Calculated properties

- K2PbSnCl6 (#14), (112) slab: r²SCAN+rVV10 surface energy 0.21 J/m²
- Be2Au4O5(OH)3F3 (#11): r²SCAN+rVV10 shear modulus 33 GPa, Young's modulus 89 GPa
- Sc5ON4 (#87): DFT (r2SCAN) shear modulus 162 GPa, Young's modulus 387 GPa
- Cd3ZnO4 (R-3m): r²SCAN+rVV10 bulk modulus 163 GPa